Computed values

With GFN1-xTB (tight binding), we obtain for ReS8W3 (P-6m2) (remark: doubtful: it relaxed to a cell whose proportions differ from the given one's by over 8%) an average volume per atom of 17.2 Å3/atom.